Calculated properties

compound & space group & system & theory & remark & result \\
\hline
NbRu$_{2}$N$_{2}$ & R3m, #160 & - & DFT (LDA) & doubtful: the cell's symmetry or starting geometry may have kept it from a lower structure & mean density of states in a window of roughly ±0.2 eV centred on E$_{F}$ 0.616 states/eV per atom \\
AlCuCo$_{2}$ & P$\bar{6}$m2, #187 & on the lattice of Co2AgAl & DFT-PBE & - & mean density of states in a window of roughly ±0.2 eV centred on E$_{F}$ 1.212 states/eV per atom; mean Fermi velocity ⟨v$_{F}$⟩ 1.952 10⁵ m/s; spin polarisation of the electronic states near the Fermi level -65.20 %; largest single-site spin moment (m$_{max}$) 1.445 μB; Drude plasma energy ħω_p averaged over directions 4.577 eV; unscreened plasma energy in the basal plane 4.565 eV \\
TaGe2 & I4/mmm & +2% uniaxial strain along [100] & DFT-PBEsol & - & mean density of states in a window of roughly ±0.2 eV centred on E$_{F}$ 0.269 states/eV per atom; mean Fermi velocity ⟨v$_{F}$⟩ 7.965 10⁵ m/s; strain energy 4.021 meV atom⁻¹; applied uniaxial stress (σ > 0 for tension) 3.937 GPa \\
Zr$_{3}$Hf$_{3}$N$_{4}$ & C2/m, #12 & -1.5% uniaxial strain along [001] & DFT-PBE & - & mean density of states in a window of roughly ±0.2 eV centred on E$_{F}$ 0.414 states/eV per atom; strain energy 3.240 meV atom⁻¹; applied uniaxial stress (σ > 0 for tension) -4.654 GPa \\